Calculated properties

Platinum substituting for tin in cassiterite (SnO2) (charge +1, spin 1/2, about D2h symmetry, nucleus: Sn with 6 O at 2.05 to 2.16 Å, 3.73 Å from the atom with the most spin, mean of 4 alike) was studied in PBEsol on HSE06 geometries (remark: the isotropic part lacks core polarization), where its isotropic ¹¹⁹Sn hyperfine coupling constant A_iso equals 41.7 MHz and its axial component b of the tin-119 hyperfine tensor (A∥ = A_iso + 2b) equals 1.15 MHz.